Simulation summary

r2SCAN meta-GGA predicts that an O atom (bonded to 2 In and 1 Zn; to 2 In, 1 Ga and 1 Zn without the defect; 2.74 Å from the defect) at an O vacancy (charge +2; the missing O was bonded to 1 In, 1 Ga and 1 Zn; nearest metals Ga at 1.7 Å, Zn at 2.4 Å, In at 2.9 Å, Zn at 3.1 Å and In at 3.6 Å) in a-InGaZnO4 (cooling rate 270 K/ps) (remark: such values missed their lab check; a learned potential made the glass; the structure isn't a minimum in HSE06) has a quadrupole coupling C_Q of ¹⁷O of 5.28 MHz and a field-gradient asymmetry η of 0.45.